First-principles data

vdW-DF-cx predicts that a neutral bismuth-on-rhodium antisite in monoclinic Ti<sub>4</sub>RhBi<sub>2</sub> [#15] (supercell size: 28 atoms, reference: pure elements) (remark: doubtful: it includes the strain energy of another functional's geometry) has a formation energy of 2.88 eV.